Task: estimate the RPBE ΔSCF on r2SCAN+rVV10 geometries result for a surface Ru atom (bonded to 6 Al and 4 Ru, and to Br of the adsorbate; 0.1 Å above the adsorbate-free surface's top heavy atom; one of 5 alike) beside reacted TiBr4 (split into Br3Ti (on Al and Ru) and Br (on Ru)) on bare RuAl (110) substrate (coverage 1.00 per nm²) (remark: its lab check passed, but had no case like this; other products may be lower).
Answer: core-level Ru 3d5/2 binding-energy shift (relative to the substrate's own line) 0.03 eV

Q: What does r2SCAN-D4//ωB97X-D3(BJ) give for the gas-phase dissociative electron attachment e⁻ + BCl3(PMe3) → BCl3⁻ + PMe3 (remark: not checked against measurements)?
A: The thermochemical threshold energy at 0 K is 0.65 eV.

Task: estimate the scalar-relativistic r2SCAN result for the Xe + Cs system (two neutral atoms in free space) (lowest electronic state found, positive if the Cs end is positive).
Answer: dipole moment (1.4 Å apart) 0.05 D, dipole moment (1.5 Å apart) 0.11 D, dipole moment (1.6 Å apart) -0.31 D, dipole moment (1.8 Å apart) 0.35 D, dipole moment (2 Å apart) 0.79 D and dipole moment (2.2 Å apart) 0.86 D

Q: What does rev-vdW-DF2 give for the reaction IrF6(g) + 6 AlCl3(g) + 3 H2(g) → Ir(s) + 6 AlCl2F(g) + 6 HCl(g) (remark: this method missed its lab check, putting depositions too far uphill)?
A: The electronic reaction energy is -7.45 eV, the reaction free energy with each gas at 1 bar (200 °C) is -9.26 eV, the reaction free energy with each gas at 1 bar (300 °C) is -9.63 eV and the reaction free energy with each gas at 1 bar (400 °C) is -10.01 eV.

Task: estimate the r²SCAN result for N on O's site in amorphous In-Ga-Zn oxide (In:Ga:Zn = 3:1:2) (at an O site originally bonded to In at 2.10 Å, In at 2.18 Å, In at 2.21 Å, In at 2.27 Å) (remark: a learned potential made the glass; not checked against measurements, and a related check on crystals missed; a single hole may be bound too weakly; one site in one model; includes a lasting rearrangement of the glass).
Answer: transition level below conduction band (+1/0) 0.47 eV and transition level above valence band (+1/0) 0.70 eV

Q: What does PBEsol give for a F substitutional on N in wurtzite GaN (charge +2)?
A: The distance from F to Ga (the 3 nearest Ga) is 2.18 Å, the stretching force constant between F and Ga (the 3 nearest Ga) is -0.1 eV/Å², the distance from F to Ga (the 4th nearest Ga) is 2.27 Å and the stretching force constant between F and Ga (the 4th nearest Ga) is -0.8 eV/Å².

Task: estimate the r²SCAN result for an In atom (with a share of the trapped electrons; neighbours O at 2.20, 2.20, 2.22 and 2.40 Å; nearest metal Ga at 2.91 Å; 1.76 Å from the defect) at an O vacancy (charge 0; the missing O was bonded to 1 In and 3 Ga; nearest metals In at 1.8 Å, Ga at 1.9 Å, Ga at 2.3 Å, Ga at 2.3 Å and Ga at 3.2 Å) in amorphous In-Ga-O with In:Ga = 1:2 (remark: a learned potential made the glass).
Answer: gain of s electrons in the atom's sphere (relative to the same atom without the defect) 0.18

Task: estimate the HSE06 ΔSCF on r2SCAN geometries result for an O atom (neighbours Ga at 1.83 Å (which has 4 O), Zn at 1.86 Å (4 O), In at 2.04 Å (5 O); 3.11 Å from the defect) at an O vacancy (charge 0; the missing O was bonded to 1 In and 3 Zn; nearest metals In at 1.2 Å, Zn at 2.0 Å, Zn at 2.4 Å, Zn at 2.8 Å and Zn at 3.3 Å) in amorphous InGaZnO_x (In/Ga/Zn molar ratio 3/1/1) (remark: not checked against measurements; a learned potential made the glass).
Answer: core-level O 1s binding-energy shift (relative to its element's mean in the defect-free film) -0.07 eV

Task: estimate the r2SCAN-D4//ωB97X-D3(BJ) result for the gas-phase dissociative electron attachment e⁻ + SnMeI2 → SnI2 + CH3⁻ (remark: not checked against measurements).
Answer: thermochemical threshold energy at 0 K 1.16 eV

Task: estimate the r²SCAN result for an O atom (bonded to 1 In, 1 Ga and 1 Zn; 3.16 Å from the defect) at an O vacancy (charge 0; the missing O was bonded to 4 Zn; nearest metals Zn at 1.6 Å, Zn at 1.7 Å, Zn at 1.8 Å, Zn at 1.9 Å and Zn at 2.7 Å) in amorphous InGaZnO_x (In/Ga/Zn molar ratio 1/3/6) (remark: not checked against measurements; a learned potential made the glass; with the core hole its sign may differ).
Answer: initial-state O 1s binding-energy shift (relative to its element's mean in the defect-free film) -0.18 eV and initial-state O 1s binding-energy shift (relative to the same atom without the defect) 0.06 eV

Q: What does r2SCAN-D4//ωB97X-D3(BJ) give for the gas-phase dipolar dissociation e⁻ + SiCl2(OH2) → SiCl2⁻ + H2O⁺ + e⁻ (remark: not checked against measurements)?
A: The thermochemical threshold energy at 0 K is 11.51 eV.

Q: What does transition-state theory on HSE06-D3(BJ)//r2SCAN+rVV10 give for the reaction O-H* + HfI4 → O-HfI3* + HI on a-HfO2 (6.7 OH/nm²) (1.19 nm² cell, gas at 10 Pa) (remark: r2SCAN+rVV10 missed its lab check on sticking probabilities; one patch of a glass that a learned potential made; with estimated vibrations)?
A: The Arrhenius activation energy of the reaction from the adsorbed state (250 °C) is 0.69 eV, the log10 of the rate constant of the reaction from the adsorbed state in s⁻¹ (250 °C) is 5.8, the log10 of the reverse rate constant in s⁻¹ (250 °C) is 9.6 and the log10 of the reaction probability per collision (250 °C) is 0.0.

Q: What does r2SCAN ΔSCF on r2SCAN+rVV10 geometries give for a Si atom (in F3Si; bonded to 3 F, and to Mo of the surface) of reacted SiF4 (split into F3Si (on Mo) and F (on Mo)) on adsorbate-free Mo (110) facet (coverage 0.89 per nm²) (remark: not checked against measurements; other products may be lower)?
A: The core-level Si 2p3/2 binding-energy shift (relative to Si bonded to 4 F in gaseous SiF4, after adding the adsorbate-free surface's work function) is -5.42 eV, the initial-state part of the Si 2p3/2 shift (relative to Si bonded to 4 F in gaseous SiF4, after adding the adsorbate-free surface's work function) is -1.36 eV and the final-state (screening) part of the Si 2p3/2 shift (relative to Si bonded to 4 F in gaseous SiF4, after adding the adsorbate-free surface's work function) is -4.06 eV.

Task: estimate the r2SCAN+rVV10 on r2SCAN geometries result for cleavage on the (111) plane of Ru (Fm-3m) (cut between atomic planes 2.19 Å apart) (remark: not checked against measurements).
Answer: relaxed work of separation (both faces together, in the 1×1 cell) 5.92 J/m², rigid work of separation (both faces together, unrelaxed) 6.17 J/m² and peak traction (in rigid separation, estimated at r2SCAN's peak opening) 41.0 GPa

Task: estimate the LAK on r2SCAN geometries result for an H atom (neighbours Ga at 1.55 Å (which has 3 O), Zn at 1.98 Å (4 O); nearest O at 2.41 and 2.62 Å) at an O vacancy holding one H (charge 0; as H on metal; the missing O was bonded to 2 In, 1 Ga and 1 Zn; nearest metals In at 1.7 Å, In at 1.8 Å, Ga at 2.5 Å, Zn at 2.6 Å and Zn at 3.2 Å) in amorphous InGaZnO_x (In/Ga/Zn molar ratio 2/1/3) (remark: a learned potential made the glass; this form is never the stable one in HSE06).
Answer: net s spin on the atom (in its PAW sphere) 0.009 electrons

Task: estimate the r2SCAN + a wind-force scattering model result for the Ir solute–vacancy exchange jump into a neighboring Al site of Al (Fm-3m) (2.83 Å jump with fractional vector 0, 0.5, 0.5) (remark: this method missed its lab check).
Answer: electron-wind coefficient K, the wind's effective charge times the resistivity (negative if pushed along the electron flow) (current along the jump) -650 μΩ cm

Task: estimate the r²SCAN result for an O atom (bonded to 2 In and 1 Ga at 1.84 to 2.36 Å) in amorphous InGaZnO_x (In/Ga/Zn molar ratio 5/1/6) (defect-free, quenched sample 3) (remark: such values missed their lab check; a learned potential made the glass).
Answer: quadrupole coupling C_Q of ¹⁷O 4.72 MHz and field-gradient asymmetry η 0.10

Q: What does r2SCAN+rVV10 give for the reaction Ru(tmm)(CO)3 → Ru(tmm)(CO)2* + CO (Ru(tmm)(CO)3 = tricarbonyl(trimethylenemethane)ruthenium) at a full inhibitor layer of trimethoxy(propyl)silane (bound by Si(nPr)(OMe)3 + H* → SiC5H13O2* + CH4O; 2.0 per nm²), less one molecule per cell, on amorphous WO3 with 4.1 OH/nm² (model of the native oxide on W) (1.46 nm² cell) (remark: not checked against measurements; one patch of a glass that a learned potential made)?
A: The reaction energy (from the separated reactants to the separated products) is 1.14 eV.

Task: estimate the rev-vdW-DF2 result for substitutional In at a site 1.2 Å below the Rh(110) surface (remark: this method missed its lab check on pure metals).
Answer: substitution energy (In taken from gaseous InH3 minus 3/2 H2, Rh returned to solid Rh) -2.85 eV and segregation energy (from the like site 5.2 Å deep, negative if this site is favored) -0.58 eV

Q: What does ωB97M-V//ωB97X-D3(BJ) give for the gas-phase dissociative electron attachment e⁻ + Sn(tBu) → Sn⁻ + tBu (remark: not checked against measurements)?
A: The thermochemical threshold energy at 0 K is 0.64 eV.

Q: What does ωB97M-V/SMD//B3LYP-D4 give for the aqueous oxidation of the Ge-Si bond of Ge(SiH3)(OH)2-SiH3 (a cluster model of SiGe) by HO2⁻ (4 further explicit waters, etchant at 1 mol/L, multistep oxidation) (remark: this method missed its lab check; the change with temperature is unreliable; ωB97M-V's barriers for Ge and SiGe are far above those from measured etch rates)?
A: The Gibbs energy barrier at 80 °C (largest rise from the reactants or any minimum reached first) is 26.8 kJ/mol and the log10 of the Eyring rate per bond in s⁻¹ (80 °C, 1 mol/L of etchant) is 8.9.

Q: What does HSE06 on r2SCAN geometries give for an O atom (of a hydroxyl; neighbours Ga at 1.87 Å (which has 4 O), In at 2.19 Å (6 O), In at 2.60 Å (5 O); H at 0.993 Å; 0.99 Å from the defect) at interstitial H (charge +1; as a hydroxyl; nearest metals Ga at 2.3 Å, Ga at 2.6 Å, In at 2.7 Å, Ga at 2.9 Å and Ga at 3.1 Å) in a-InGaZnO4 (low density, 4.75 g/cc) (remark: such values missed their lab check; a learned potential made the glass; includes a lasting rearrangement of the glass)?
A: The quadrupole coupling C_Q of ¹⁷O is -4.95 MHz and the field-gradient asymmetry η is 0.84.

Task: estimate the rev-vdW-DF2//r2SCAN+rVV10 result for HfCl4 adsorbed on a full inhibitor layer of hexanethiol (bound by HexSH → C6H13S* + ½ H2; 6.1 per nm²) on bare (110) face of tungsten (1.48 nm² cell) (remark: not checked against measurements).
Answer: molecular adsorption energy (negative if bound) -0.20 eV

Task: estimate the DD-PBE0 on HSE06 geometries result for a Ge substitutional on N in w-AlN (charge +2, spin 3/2, about C3v symmetry, nucleus: Al with 3 N at 1.84 Å and 1 Ge at 2.40 Å, 2.4 Å from the atom with the most spin, mean of 3 alike) (remark: the isotropic part lacks core polarization).
Answer: isotropic ²⁷Al hyperfine coupling a 14.6 MHz and axial ²⁷Al hyperfine coupling b (A∥ = a + 2b) 6.75 MHz

Task: estimate the HSE06 ΔSCF on r2SCAN geometries result for an O atom (neighbours Zn at 2.02 Å (which has 5 O), In at 2.09 Å (4 O), In at 2.32 Å (5 O), In at 2.33 Å (5 O); 2.53 Å from the defect) at an O vacancy (charge +2; the missing O was bonded to 1 In, 1 Ga and 1 Zn; nearest metals Zn at 2.1 Å, Ga at 2.4 Å, In at 2.5 Å, In at 3.0 Å and Zn at 3.0 Å) in amorphous In-Ga-Zn oxide (In:Ga:Zn = 4:2:3) (remark: not checked against measurements; a learned potential made the glass; without the cell's charged background, about 0.2 eV higher per unit of positive charge).
Answer: core-level O 1s binding-energy shift (relative to its element's mean in the defect-free film) 0.15 eV

Task: estimate the rev-vdW-DF2 result for SiCl2(ads) on Si-terminated MoSi2(112), tetragonal phase.
Answer: shortest bond from adsorbate Si to surface Si 2.28 Å, shortest bond from adsorbate Si to surface Mo 2.53 Å and longest Cl-Si bond length within the adsorbate 2.10 Å

Task: estimate the optB88-vdW//r2SCAN+rVV10 result for the reaction H2 → H* + H* (opening one of the surface's Si-Si bonds) on Si(100)-(2×1), with one H on each dimer atom (1.18 nm² cell) (remark: r2SCAN+rVV10 missed its lab check on barriers).
Answer: activation barrier (from the adsorbed state) 2.51 eV and transition-state energy (relative to the separated reactants) 2.44 eV

Q: What does scalar-relativistic MP2 give for the Ca + Ge system (two neutral atoms in free space) (lowest electronic state found, classical scattering by the repulsive part of the potential, by centre-of-mass energy) (remark: not checked against measurements)?
A: The momentum-transfer cross section (at 100 eV) is 3.80 Å², the momentum-transfer cross section (at 300 eV) is 2.22 Å², the momentum-transfer cross section (at 1000 eV) is 1.09 Å² and the momentum-transfer cross section (at 3000 eV) is 0.545 Å².

Task: estimate the scalar-relativistic r2SCAN result for an isolated pair of neutral Tl atoms (lowest electronic state found, the interaction energy over the bare nuclei's repulsion) (remark: not checked against measurements; lacks spin-orbit coupling, which matters here).
Answer: screening function (1.2 Å apart) 0.00225, screening function (1.3 Å apart) 0.00160, screening function (1.4 Å apart) 0.00113, screening function (1.5 Å apart) 0.000785, screening function (1.6 Å apart) 0.000544 and screening function (1.8 Å apart) 0.000251

Q: What does rev-vdW-DF2//r2SCAN+rVV10 give for an inhibitor layer of butanethiol (bound by BuSH + NH2* → C4H9S* + NH3) on α-cristobalite SiO2(101) slab terminated with NH2 at 4.9 groups/nm² (1.63 nm² cell) (remark: r2SCAN+rVV10 missed its lab check on layers' densities and losses; the slab has a lower form; this layer may not form)?
A: The reaction energy per added molecule (from 3.7 to 4.3 per nm²) is -0.20 eV and the reaction energy per added molecule (from 4.3 to 4.9 per nm²) is -0.27 eV.

Q: What does HSE06-D3(BJ)//r2SCAN+rVV10 give for the reaction Ga* + 3 F* + 3 Sn(acac)2(g) → Ga vacancy + Ga(acac)3(g) + 3 SnF(acac)(g) at a top Ga atom (originally bonded to 5 F) on non-crystalline GaF3 (1.39 nm² cell) (remark: r2SCAN+rVV10 missed its lab check on which materials etch; one site of one small amorphous model)?
A: The overall reaction energy per atom removed is 0.93 eV.

Task: estimate the RPBE on r2SCAN+rVV10 geometries result for ferroelectric orthorhombic (Pca2_1) Hf0.5Zr0.5O2(001) sandwiched between short-circuited W(001) electrodes (8 cation planes thick, ordered alloy, bcc W strained to fit the film, abrupt single-domain model, polarization counted from cubic fluorite) (remark: the same calculation in HSE06 missed its lab check; the electrode is strained by up to 5.2%).
Answer: electron barrier (interface that the polarization points away from) 1.24 eV, electron barrier (interface that the polarization points toward) 1.44 eV, hole barrier (interface that the polarization points away from) 2.91 eV and hole barrier (interface that the polarization points toward) 2.71 eV